Computed values

ordered Hf0.5Zr0.5O2 (#7), N–La defect pair (N_O–La_Hf), polar orthorhombic phase, Hf and Zr in alternate (001) planes, charge +1, spin 1/2, on the O site with 2 Hf and 2 Zr at a mean 2.19 Å, about C1 symmetry, nucleus: Zr with 7 O at 2.00 to 2.38 Å and 1 N at 2.15 Å, 2.15 Å from the atom with the most spin by PBEsol on HSE06 geometries (remark: this charge is never the stable one; the isotropic part is numerically unsure by about 3 MHz; the isotropic part lacks core polarization) -> isotropic ⁹¹Zr hyperfine coupling a 8.45 MHz
m-ZrO2, vacancy–Nb defect pair (V_O–Nb_Zr), charge -1, spin 1, on the O site with 4 Zr at a mean 2.21 Å, about C1 symmetry, nucleus: Zr with 6 O at 2.01 to 2.32 Å, 3.3 Å from the atom with the most spin by PBEsol on HSE06 geometries (remark: hardly checked against measurements for such a metal; the isotropic part is numerically unsure by about 3 MHz; the isotropic part lacks core polarization) -> isotropic ⁹¹Zr hyperfine coupling a 5.77 MHz